Simulation summary

r2SCAN+rVV10 predicts that the reaction O-Cu(hfac)* + H2 → O-CuH* + Hhfac (co-reactant's ligand exchange; following O-H* + Cu(hfac)2 → O-Cu(hfac)* + Hhfac; the grafted Cu is bonded to one O of the surface) on alpha-cristobalite SiO2 (101) surface, single silanol coverage 4.9 /nm² (1.63 nm² surface cell) has a Bader charge of the reacting Cu atom at the transition state of 1.13 e.